DFT results

1. rhombohedral LaAlO3, H_i defect, q = -1, point group C_i: RPBE at r2SCAN's lattice ⟨d(H–La)⟩ (defect H, 2 neighbors, 80-site cell, 1 k-point) 1.936 Å